- Ca3Ga9Pd2 (Immm): r2SCAN NN Ga–Ga separation 2.57 Å, shortest Pd–Ga distance 2.63 Å, shortest Ca–Ga distance 3.07 Å